Task: estimate the r2SCAN meta-GGA result for MgS (No. 186) (at 300 kelvin).
Answer: lattice thermal conductivity within one 100 nm grain (a) 18 W/(m K), lattice thermal conductivity within one 100 nm grain (b) 18 W/(m K) and lattice thermal conductivity within one 100 nm grain (c) 11 W/(m K)